[r2SCAN+D4] C4H8O5S in Cm, no. 8: density ρ = 1.63 g/cm3, signed distance to the hull of all other phases (positive above) = 288 meV/atom
[r2SCAN] Rh8B in Fm-3m: density ρ = 11.66 g/cm3, signed distance to the hull of all other phases (positive above) = 89 meV/atom, cohesive energy E_c = 5.54 eV atom⁻¹, total density of states (TDOS) at E_F = 1.40 per eV per atom
[r2SCAN] Cs2Cu4ClF11 in Pnn2, no. 34: density ρ = 4.52 g/cm3, signed distance to the hull of all other phases (positive above) = 18 meV/atom, cohesive energy E_c = 3.58 eV atom⁻¹
[r2SCAN] barium lanthanum uranium oxide (BaLa2U2O10) in R-3m, no. 166: density ρ = 7.95 g/cm3, signed distance to the hull of all other phases (positive above) = 30 meV/atom, cohesive energy E_c = 6.83 eV atom⁻¹
[r2SCAN] strontium bismuth iron oxide (Sr2BiFeO6) in P2_1/c, no. 14: density ρ = 6.73 g/cm3, signed distance to the hull of all other phases (positive above) = 22 meV/atom, cohesive energy E_c = 4.88 eV atom⁻¹
[PBE] Y2Ir3PtGa4 in P-4m2: density ρ = 11.12 g/cm3, signed distance to the hull of all other phases (positive above) = 20 meV/atom, cohesive energy E_c = 5.40 eV atom⁻¹, total density of states (TDOS) at E_F = 0.47 per eV per atom
[r2SCAN] lithium ruthenium osmium oxide (Li2RuOsO6) in R3, no. 146: density ρ = 6.88 g/cm3, cohesive energy E_c = 4.97 eV atom⁻¹, total density of states (TDOS) at E_F = 0.03 per eV per atom
[r2SCAN+D4] aluminum fluoride oxide in P3m1, no. 156: density ρ = 3.21 g/cm3, signed distance to the hull of all other phases (positive above) = 245 meV/atom